{"compound": "Na3Cr(CO3)(PO4)", "space_group": "P21/m", "method": "r²SCAN+U", "electron density of states mass [m_e]": 9.5, "effective density of conduction states at 300 K [per cm³]": 7.4e+20, "distance to the next conduction band of its spin [eV]": 0.14, "hole density of states mass [m_e]": 21, "effective density of valence states at 300 K [per cm³]": 2.4e+21, "distance to the next valence band of its spin [eV]": 0.02}
{"compound": "Mg2Rh3Ge2", "space_group": "R3m", "method": "r2SCAN meta-GGA", "reflectance (450 nm) [%]": 45, "reflectance (550 nm) [%]": 55, "reflectance (633 nm) [%]": 59, "reflectance (650 nm) [%]": 58}
{"compound": "Fe3TiSb2(PO4)6", "space_group": "P1", "system": "121Sb Mössbauer spectrum", "method": "r2SCAN meta-GGA", "mean isomer shift against InSb [mm/s]": -8.31}
{"compound": "Rb2LiGdF6", "space_group": "Fm-3m", "method": "r2SCAN meta-GGA", "electron density of states mass [m_e]": 36, "effective density of conduction states at 300 K [per cm³]": 5.3e+21, "distance to the next conduction band of its spin [eV]": 0.15, "distance to the conduction bottom of the other spin [eV]": 0.91, "hole mass [m_e]": 8.8, "hole density of states mass [m_e]": 21}
{"compound": "Bi2RuO5", "space_group": "P21/c", "method": "r2SCAN meta-GGA", "elastic constant (C11) [GPa]": 158, "elastic constant (C12) [GPa]": 41.7, "elastic constant (C13) [GPa]": 49.2, "elastic constant (C22) [GPa]": 127, "elastic constant (C23) [GPa]": 59.1, "elastic constant (C33) [GPa]": 95.7}
{"compound": "CaRhIrP2", "space_group": "C2/m", "method": "r2SCAN meta-GGA", "interband ε2 (3 eV)": 10, "interband ε2 (5 eV)": 7.4}
{"compound": "Eu2Si5N8", "space_group": "Pmn21", "method": "r²SCAN shifted to the HSE06 gap", "calculated onset above band gap [eV]": 0.06, "onset of direct absorption at 10 per μm [eV]": 2.84, "direct absorption at 589 nm [per μm]": 0.00, "efficiency of an ideal solar cell 0.5 μm thick by direct absorption [%]": 11.2}
{"compound": "CaCr2O4 (calcium chromite)", "space_group": "Cmcm", "method": "r²SCAN+U", "quadrupole coupling size (Cr) [MHz]": 19.5, "highest NQR line (Cr) [MHz]": 9.88}